crystal; symmetry; theory; ΔE_f [eV/atom]
GeSiO4; I-4; DFT (PBE); -2.09